formula, case, functional, remark, dissociation energy ΔE_diss (intact molecule → two hydroxyls) [eV]
water molecule taken up intact or as two OH groups by amorphous InGaZnO4 formed by cooling at 270 kelvin per picosecond, "at a site beside a void where it rests at charge 0 as two hydroxyls, with O bonded to Zn at 2.12 Å, In at 2.20 Å, In at 2.26 Å, and O bonded to Zn at 1.92 Å, In at 2.10 Å", HSE06 (relaxed in HSE06), "a learned potential made the glass; not checked against measurements, and a related check on crystals missed; one site in one model; includes a lasting rearrangement of the glass; the glass itself moved as HSE06 relaxed it", -0.99
one added water molecule (whole or as two hydroxyls) in amorphous Ga-Zn oxide (Ga:Zn = 5:1), "at a site beside a void where it rests at charge 0 as two hydroxyls, with O bonded to Ga at 1.93 Å, Ga at 2.11 Å, Ga at 2.11 Å, and O bonded to Ga at 1.93 Å, Ga at 1.97 Å", hybrid DFT (HSE06), "a learned potential made the glass; not checked against measurements, and a related check on crystals missed; one site in one model", -0.17
one added water molecule (whole or as two hydroxyls) in amorphous In-Ga-Zn oxide (In:Ga:Zn = 1:3:2), mean over sites beside voids, DFT (r2SCAN), "a learned potential made the glass; not checked against measurements, and a related check on crystals missed", -0.53
one added water molecule (whole or as two hydroxyls) in amorphous In-Zn oxide (In:Zn = 1:5), "at a site beside a void where it rests at charge 0 as two hydroxyls, with O bonded to Zn at 1.94 Å, Zn at 1.98 Å, Zn at 2.30 Å, and O bonded to Zn at 1.97 Å, Zn at 2.16 Å, Zn at 2.22 Å", hybrid DFT (HSE06), "a learned potential made the glass; not checked against measurements, and a related check on crystals missed; one site in one model", -1.09